Computed values

According to DFT (r2SCAN), Nb2Al2C in P-3m1 has a density of 5.53 g/cm³, an energy above competing phases of 204 meV/atom, a cohesive energy of 5.91 eV/atom and a states at Fermi level of 0.66 per eV per atom.
At the r2SCAN+U level, CuCrMo2O8 in P-1 shows a calculated band gap of 2.07 eV.